First-principles data

an O vacancy near the interface of SiO2 on Si3N4 (model 2), 1.3 Å into the amorphous SiO2 from interface 1, at a site bonded to 2 Si
functional: TASK
remark: one site in one model; includes a wider rearrangement of the stack; the same calculation in HSE06 missed its lab check
ε(0/-1) − E_VBM, a-Si₃N₄: 2.77 eV
ε(-1/-2) − E_VBM, a-Si₃N₄: 3.64 eV